DFT results

formula  symmetry  case  method  remark  result
VH4O2Cl2  C2/m, No. 12  -  MS-B86bl  not the ground state; doubtful: it relaxed to a cell whose proportions differ from the given one's by over 8%  V/N 14 Å^3/atom
Au5Sn  R32  V substituting for Sn, 1 in 4  r²SCAN+D3(BJ)-ATM  -  near-Fermi-level density of states (DOS, window half-width ≈ 0.4 eV) 0.379 states/eV per atom; spin polarization around the Fermi energy 22.72 %; total spin moment m_s of the cell 2.602 μ_B; maximum local spin moment 2.470 μ_B